First-principles data

K3Ta2PO9 (P-3m1, No. 164) / GGA-PBEsol / Hill shear modulus: 143.2 GPa / polycrystalline Young's modulus (Hill): 350.4 GPa / elastic tensor component C11: 397.6 GPa / elastic tensor component C12: 114.5 GPa / elastic tensor component C13: 120.1 GPa
Pb3ZnSTe3 (R3m, No. 160) / GGA-PBEsol / Hill shear modulus: 13.15 GPa / polycrystalline Young's modulus (Hill): 36.40 GPa / elastic tensor component C11: 66.17 GPa / elastic tensor component C12: 47.80 GPa / elastic tensor component C13: 41.72 GPa / elastic tensor component C33: 74.29 GPa
MgHg4S3Te2 (R3m) / MACE-MPA-0 (machine-learned potential) / Hill shear modulus: 13.91 GPa / polycrystalline Young's modulus (Hill): 37.43 GPa / elastic tensor component C11: 62.20 GPa / elastic tensor component C12: 34.57 GPa / elastic tensor component C13: 25.33 GPa / elastic tensor component C33: 68.77 GPa
Cd7S2Se2Te3 (R3m) / PET-OMat-S (machine-learned potential) / Hill shear modulus: 14.43 GPa / polycrystalline Young's modulus (Hill): 38.75 GPa / elastic tensor component C11: 63.97 GPa / elastic tensor component C12: 30.12 GPa / elastic tensor component C13: 27.65 GPa / elastic tensor component C33: 70.62 GPa